Simulation summary

| formula | case | functional | remark | estimated final outward KE of escaped HfCl2(OH)2 following a recoil of 19.18 eV [eV] |
|---|---|---|---|---|
| amorphous HfO2 (6.7 OH per nm²) after substitution of Cl for OH at 3.3 per nm² | recoil ejection of HfCl2 from the surface, kick along the outward normal to the entire HfCl2 group with the ligands it shares with neighbours, 5 Hf–O and 2 Cl–Hf surface bonds, Hf 3.39 Å beneath the top atom, cell area 1.19 nm², 0 K | r²SCAN molecular dynamics | not checked against measurements; may be off, as the trajectory didn't conserve energy well; a learned potential made the glass | 0.25 |